Calculated properties

- KZnBi (space group P63/mmc): r2SCAN+rVV10 K 3p electron count per atom (filled states) 6.0, occupied K 3p band center relative to the Fermi level -14.67 eV, Zn 3d electron count per atom (filled states) 10, occupied Zn 3d band center relative to the Fermi level -7.35 eV, Bi 6s electron count per atom (filled states) 1.8, occupied Bi 6s band center relative to the Fermi level -10.70 eV
- CuFeZr₂ (space group P4/mmm): r²SCAN Zr 4d electron count per atom (filled states) 3.2, occupied Zr 4d band center relative to the Fermi level -2.10 eV, Fe 3d electron count per atom (filled states) 6.8, occupied Fe 3d band center relative to the Fermi level -1.86 eV, Cu 3d electron count per atom (filled states) 9.6, occupied Cu 3d band center relative to the Fermi level -3.40 eV
- Au₂CuSr₈ (space group C2/m): r²SCAN Cu 3d electron count per atom (filled states) 9.9, occupied Cu 3d band center relative to the Fermi level -3.17 eV, Au 5d electron count per atom (filled states) 9.9, occupied Au 5d band center relative to the Fermi level -4.83 eV
- Ga₄Ni₃Mg₂ (space group Fmmm): r²SCAN Ni 3d electron count per atom (filled states) 8.9, occupied Ni 3d band center relative to the Fermi level -1.97 eV, Ga 4s electron count per atom (filled states) 1.2, occupied Ga 4s band center relative to the Fermi level -6.62 eV, Ga 4p electron count per atom (filled states) 2.5, occupied Ga 4p band center relative to the Fermi level -3.80 eV
- GaZn₄Ni₁₅ (space group P4/mmm): r²SCAN Ga 4p electron count per atom (filled states) 2.6, occupied Ga 4p band center relative to the Fermi level -4.35 eV
- Ir₆RhTi₅ (space group Immm): r²SCAN Ti 3d electron count per atom (filled states) 2.8, occupied Ti 3d band center relative to the Fermi level -3.08 eV, Rh 4d electron count per atom (filled states) 8.2, occupied Rh 4d band center relative to the Fermi level -3.08 eV, Ir 5d electron count per atom (filled states) 8.0, occupied Ir 5d band center relative to the Fermi level -3.58 eV
- BeRaSiO₄ (space group Cm): r²SCAN Si 3p electron count per atom (filled states) 1.0, occupied Si 3p band centre relative to the VBM -4.05 eV, O 2p electron count per atom (filled states) 5.2, occupied O 2p band centre relative to the VBM -2.39 eV
- NiMnScP₂ (space group I-4m2): r²SCAN Sc 3d electron count per atom (filled states) 2.0, occupied Sc 3d band center relative to the Fermi level -2.75 eV, Mn 3d electron count per atom (filled states) 6.0, occupied Mn 3d band center relative to the Fermi level -2.56 eV, Ni 3d electron count per atom (filled states) 8.9, occupied Ni 3d band center relative to the Fermi level -2.59 eV
- C6H38B2MgN18 (space group R-3): r2SCAN+rVV10 B 2p electron count per atom (filled states) 2.9, occupied B 2p band centre relative to the VBM -1.37 eV, C 2p electron count per atom (filled states) 1.8, occupied C 2p band centre relative to the VBM -5.87 eV, N 2p electron count per atom (filled states) 4.2, occupied N 2p band centre relative to the VBM -4.37 eV
- Pt₇ScSr₂P₃ (space group I-4m2): r²SCAN Sc 3d electron count per atom (filled states) 1.8, occupied Sc 3d band center relative to the Fermi level -3.38 eV, Pt 5d electron count per atom (filled states) 9.0, occupied Pt 5d band center relative to the Fermi level -3.73 eV, P 3p electron count per atom (filled states) 3.8, occupied P 3p band center relative to the Fermi level -4.60 eV
- Bi₄Pt₃PdBa₂ (space group P-4m2): r2SCAN+rVV10 Ba 5p electron count per atom (filled states) 6.0, occupied Ba 5p band center relative to the Fermi level -13.68 eV, Pd 4d electron count per atom (filled states) 9.5, occupied Pd 4d band center relative to the Fermi level -2.77 eV, Pt 5d electron count per atom (filled states) 9.2, occupied Pt 5d band center relative to the Fermi level -3.13 eV
- Y₅PS₅ (space group C2/m): r²SCAN Y 4d electron count per atom (filled states) 2.0, P 3p electron count per atom (filled states) 4.0, occupied P 3p band center relative to the Fermi level -3.48 eV, S 3p electron count per atom (filled states) 4.7, occupied S 3p band center relative to the Fermi level -4.50 eV
- RuBiO₄ (space group Cmcm): r²SCAN Bi 6s electron count per atom (filled states) 1.8, occupied Bi 6s band centre relative to the VBM -9.03 eV, Bi 6p electron count per atom (filled states) 1.3, occupied Bi 6p band centre relative to the VBM -4.29 eV, Ru 4d electron count per atom (filled states) 5.6, occupied Ru 4d band centre relative to the VBM -4.66 eV
- In₂Ni₉La (space group P4/mbm): r²SCAN La 5d electron count per atom (filled states) 2.5, occupied La 5d band center relative to the Fermi level -2.83 eV, La 4f electron count per atom (filled states) 0.2, occupied La 4f band center relative to the Fermi level -1.77 eV, Ni 3d electron count per atom (filled states) 8.8, occupied Ni 3d band center relative to the Fermi level -2.03 eV
- Mn₅Ge (space group Cmmm): r²SCAN Mn 3d electron count per atom (filled states) 5.7, occupied Mn 3d band center relative to the Fermi level -2.93 eV, Ge 4s electron count per atom (filled states) 1.5, occupied Ge 4s band center relative to the Fermi level -9.52 eV, Ge 4p electron count per atom (filled states) 3.5, occupied Ge 4p band center relative to the Fermi level -3.95 eV
- CoFe₅ (space group Cmmm): r²SCAN Fe 3d electron count per atom (filled states) 6.8, occupied Fe 3d band center relative to the Fermi level -2.41 eV, Co 3d electron count per atom (filled states) 7.8, occupied Co 3d band center relative to the Fermi level -2.51 eV
- AgTiB (space group R3m): r²SCAN Ti 3d electron count per atom (filled states) 2.9, occupied Ti 3d band center relative to the Fermi level -2.04 eV, Ag 4d electron count per atom (filled states) 9.8, occupied Ag 4d band center relative to the Fermi level -4.79 eV, B 2p electron count per atom (filled states) 2.6, occupied B 2p band center relative to the Fermi level -5.00 eV
- MoVNbTa (space group Imm2): r²SCAN Mo 4d electron count per atom (filled states) 5.4, occupied Mo 4d band center relative to the Fermi level -2.06 eV
- Au₂Rh₂Ca₅ (space group Cmce): r²SCAN Rh 4d electron count per atom (filled states) 9.0, occupied Rh 4d band center relative to the Fermi level -1.68 eV, Au 5d electron count per atom (filled states) 9.9, occupied Au 5d band center relative to the Fermi level -4.75 eV
- Al₁₅Ga₄Zn (space group P4/mmm): r²SCAN Zn 3d electron count per atom (filled states) 9.9, occupied Zn 3d band center relative to the Fermi level -7.97 eV, Ga 4s electron count per atom (filled states) 1.1, occupied Ga 4s band center relative to the Fermi level -5.99 eV, Ga 4p electron count per atom (filled states) 2.2, occupied Ga 4p band center relative to the Fermi level -4.43 eV
- SrRaSi (space group Pnma): r²SCAN Si 3p electron count per atom (filled states) 4.4, occupied Si 3p band centre relative to the VBM -0.92 eV
- C₁₄H₄N₄O₂S₂ (space group P2₁/c): r2SCAN+rVV10 C 2p electron count per atom (filled states) 2.6, occupied C 2p band centre relative to the VBM -5.00 eV, H 1s electron count per atom (filled states) 0.7, occupied H 1s band centre relative to the VBM -5.51 eV, O 2p electron count per atom (filled states) 4.5, occupied O 2p band centre relative to the VBM -3.08 eV
- Eu3MgTa2O9 (space group P-3m1): r²SCAN Eu 5d electron count per atom (filled states) 0.8, occupied Eu 5d band centre relative to the VBM -5.95 eV, Eu 4f electron count per atom (filled states) 6.9, occupied Eu 4f band centre relative to the VBM -0.14 eV, Ta 5d electron count per atom (filled states) 2.4, occupied Ta 5d band centre relative to the VBM -7.14 eV
- Ir₂Mg₄Sr (space group P4₂/mnm): r²SCAN Ir 5d electron count per atom (filled states) 8.9, occupied Ir 5d band center relative to the Fermi level -1.82 eV
- BaMnF6 (space group R-3m): r2SCAN+U Ba 5p electron count per atom (filled states) 6.0, occupied Ba 5p band centre relative to the VBM -8.62 eV, Mn 3d electron count per atom (filled states) 4.6, occupied Mn 3d band centre relative to the VBM -3.38 eV, F 2p electron count per atom (filled states) 5.6, occupied F 2p band centre relative to the VBM -1.90 eV
- C₁₀H₁₁ClO₂ (space group P-1): r2SCAN+rVV10 Cl 3p electron count per atom (filled states) 5.2, occupied Cl 3p band centre relative to the VBM -2.39 eV
- LuIn(BO3)2 (space group R-3): r²SCAN Lu 5d electron count per atom (filled states) 1.1, occupied Lu 5d band centre relative to the VBM -3.34 eV, Lu 4f electron count per atom (filled states) 14, occupied Lu 4f band centre relative to the VBM -1.79 eV, In 5s electron count per atom (filled states) 0.5, occupied In 5s band centre relative to the VBM -5.53 eV
- Ba₅TlI₄ (space group I4/m): r2SCAN+rVV10 Tl 6s electron count per atom (filled states) 1.7, occupied Tl 6s band center relative to the Fermi level -6.05 eV, Tl 6p electron count per atom (filled states) 3.9, occupied Tl 6p band center relative to the Fermi level -0.57 eV, Ba 5p electron count per atom (filled states) 6.0, occupied Ba 5p band center relative to the Fermi level -14.90 eV
- Sn₃Cu₂La₂ (space group Cmcm): r²SCAN La 5d electron count per atom (filled states) 2.3, occupied La 5d band center relative to the Fermi level -2.38 eV, La 4f electron count per atom (filled states) 0.2, occupied La 4f band center relative to the Fermi level -1.77 eV, Cu 3d electron count per atom (filled states) 9.8, occupied Cu 3d band center relative to the Fermi level -3.15 eV
- Ag2PdPt3S8 (space group P2/m): r²SCAN S 3p electron count per atom (filled states) 4.5, occupied S 3p band centre relative to the VBM -3.75 eV
- GaRhZr₆ (space group R-3): r²SCAN Ga 4p electron count per atom (filled states) 2.5, occupied Ga 4p band center relative to the Fermi level -2.25 eV
- Al₂Au₃La (space group Cmmm): r²SCAN Al 3p electron count per atom (filled states) 2.5, occupied Al 3p band center relative to the Fermi level -3.56 eV